First-principles data

MACE-MPA-0+D3(BJ) (machine-learned potential) predicts that LiYS2 (I41/amd) has an average volume per atom of 19.6 Å^3/atom.
LDA gives In2S2BrI (Cm) an E_form of -0.83 eV atom⁻¹.
vdW-DF3-opt1 gives LaGe5 (Immm) an average volume per atom of 20.6 Å^3/atom.
r2SCAN gives SnIn2MgN4 (I-42m) (fixed MgGa2SnN4 cell) (remark: doubtful) a static dielectric constant κ of 9.2.
OFR2 gives GaBP2 (R3m) a conduction-band effective mass of 0.32 mₑ.
HSE06+D3(BJ) predicts that LiAsCO (Cmcm) (remark: without LO-TO splitting) has a highest phonon wavenumber at q = 0 (without LO–TO splitting) of 1861 cm⁻¹.
HSE06+D3(BJ) gives GeSe2 (C222) (remark: doubtful) a calculated VBM–CBM gap of 1.07 eV. As measured, GeSe2 (amorphous) has an optical gap of 2.24 eV (298 K, approximate).
HSE06 predicts that In2BNP2 (Cm) (remark: doubtful) has a calculated smallest direct gap of 0.637 eV.
rVV10 predicts that Cd2MnICl5 (Cm) has an E_form of -1.18 eV atom⁻¹.
PBEsol predicts that Al3GaYN5 (Imm2) ((100)-plane biaxial strain: +0.5%) has a minimum optical phonon frequency ω_min at the Γ point (imaginary modes negative) of 85.87 cm⁻¹, a one-third of the trace of the high-frequency dielectric tensor of 5.711 and a long-wavelength index of refraction (isotropic average) of 2.390.
r²SCAN+D3(BJ) gives Au4H4SeS3 (Cm) (-0.8% biaxial strain in the (100) plane) (remark: without LO-TO splitting) a highest phonon wavenumber at q = 0 (without LO–TO splitting) of 2517 cm⁻¹.
r²SCAN+rVV10 predicts that Ni4Mn3Cu (Fmm2) (remark: doubtful: it includes the strain energy of another functional's geometry) has an E_form of -0.08 eV atom⁻¹.